Calculated properties

Task: estimate the r²SCAN result for NbSbO₅ in Cc, monoclinic.
Answer: formation energy from the elements -2.04 eV per atom

Task: estimate the r²SCAN result for La₅Mg in P4/mmm, tetragonal.
Answer: formation energy from the elements -0.05 eV per atom

Task: estimate the r2SCAN+D4 result for Lu₂Te₃ in Fddd, orthorhombic.
Answer: formation energy from the elements -1.56 eV per atom

Task: estimate the HSE result for Ba₃Sr₄Ca₂Mg₆Cu₆P₁₂ in P3̄, trigonal.
Answer: formation energy from the elements -0.97 eV per atom

Q: What does r²SCAN give for KCo₃Al₆P₂ in P4mm, tetragonal (without spin polarization)?
A: The formation energy from the elements is -0.52 eV per atom.

Task: estimate the r2SCANh result for Na₄MgIn₂GeSe₂S₆ in P2/m, monoclinic.
Answer: formation energy from the elements -1.06 eV per atom

Q: What does r²SCAN give for Yb₂Ta₄C₅ in P3̄m1, trigonal?
A: The formation energy from the elements is -0.58 eV per atom.

Q: What does r2SCAN+U give for LiMg₇GeV₁₅O₃₂ in R3, rhombohedral?
A: The formation energy from the elements is -2.64 eV per atom.

Q: What does r²SCAN give for CsPmO2 in P63/mmc?
A: The formation energy from the elements is -2.81 eV per atom.

Task: estimate the r2SCAN+U+rVV10 result for Co(H₂PO₂)Cl·H₂O in Pbca, orthorhombic.
Answer: formation energy from the elements -1.16 eV per atom

Q: What does r²SCAN give for ZnO in Pmmn, orthorhombic?
A: The formation energy from the elements is -1.55 eV per atom.
Experiment gives ZnO (zincite, P63mc) a formation enthalpy of -348.3 kJ/mol (298 K).

Task: estimate the r2SCAN+rVV10 result for BaLaSn₂Se in P4/nmm, tetragonal (without spin polarization).
Answer: formation energy from the elements -1.25 eV per atom

Q: What does r2SCAN+rVV10 give for RaIn₂Te₄ in I422, tetragonal?
A: The formation energy from the elements is -0.93 eV per atom.

Q: What does HSE give for MgSnN2 in Pna21?
A: The formation energy from the elements is -0.36 eV per atom.

Q: What does r²SCAN give for OsAs₂Se in Pnnm, orthorhombic?
A: The formation energy from the elements is -0.11 eV per atom.

Task: estimate the r2SCAN+rVV10 result for ZnSc₂Se₄ in Fd3̄m, cubic.
Answer: formation energy from the elements -1.63 eV per atom

Q: What does r2SCAN+rVV10 give for PdAl₂Br₈ in C2/m, monoclinic?
A: The formation energy from the elements is -1.00 eV per atom.

Q: What does r²SCAN give for Ba₈Ta₁₆O₃₁ in I4/mmm, tetragonal?
A: The formation energy from the elements is -2.86 eV per atom.

Task: estimate the r²SCAN result for Tl₂Mg₁₁Cd₄Te₁₆ in Cm, monoclinic.
Answer: formation energy from the elements -0.84 eV per atom

Task: estimate the r²SCAN result for HgPt₄Te₃ in Cm, monoclinic.
Answer: formation energy from the elements -0.25 eV per atom

Task: estimate the HSE result for Pb2O3 in P21/c.
Answer: formation energy from the elements -0.87 eV per atom
In experiments on it, the formation enthalpy is -491.7 kJ/mol (298 K).

Task: estimate the r2SCAN+rVV10 result for CsK₇Si₈ in Pa3̄, cubic.
Answer: formation energy from the elements -0.11 eV per atom

Q: What does r2SCAN+rVV10 give for Nb3SeS4 in P-6m2?
A: The formation energy from the elements is -1.18 eV per atom.

Task: estimate the HSE result for NaLiHgZnGa2S6 in C2.
Answer: formation energy from the elements -0.90 eV per atom